Computed values

Crystal; Symmetry; Case; Theory; Remark; Result
Ba2HfGeO6; P4/mmm; uniaxial [100] strain of -2%; PET-OMat-S (machine-learned potential); -; cell volume per atom 13.6 Å3/atom
Cd3GeO4; P1; -; r2SCAN; -; electron effective mass m* 0.33 m0
Ti4CdSiC2; P-6m2; -; r2SCAN; -; "theoretical density 5.324 g/cc; mean nearest-neighbour distance 2.297 angstrom; a-axis lattice constant 3.070 angstrom; lattice parameter c 13.60 angstrom; average nearest-neighbor distance at the 12-coordinate Cd site 3.058 angstrom"
B4N2PSb; Cm; -3% equibiaxial strain in (100), other strain components zero; r²SCAN+rVV10; -; "mean nearest-neighbour distance 1.616 angstrom; shortest center-to-vertex distance in the B coordination polyhedron 1.404 angstrom; longest B–neighbour distance in the first coordination sphere 1.514 angstrom"
Cd5Zn2S6Se; R3m; uniaxial [0001] strain of -2%; PBEsol; -; calculated minimum direct energy gap 1.101 eV
Ti4AuAsP2; P-6m2; -; vdW-DF-cx; doubtful: it includes the strain energy of another functional's geometry; ΔH_f -0.94 eV/atom
Ti2FeCu9; P4/mmm; -; PBEsol; -; lowest optical phonon frequency at Γ (imaginary shown as negative) 70.73 cm⁻¹
CaSnSb2O8; Cmmm; -; MACE-MPA-0 (machine-learned potential); -; lowest optical phonon frequency at Γ (imaginary shown as negative) 99.47 cm⁻¹